{"compound": "vitreous As2Se3", "system": "one CO2 molecule, at the limiting aperture of a single model cell, centered 2.23 Å from the closest atom of the undeformed glass, with a nearest contact of 2.92 Å from diffusant C to network As", "method": "r2SCAN+rVV10", "remark": "a learned potential made the glass; a lower path may be missing", "hopping distance for the barrier crossing [Å]": 3.2, "maximum net displacement of a glass atom in the jump over the barrier [Å]": 0.9, "E_m of that single hop from its higher-energy site (coarser settings) [eV]": 0.25, "single-jump E_a from the more stable side (coarser settings) [eV]": 0.29}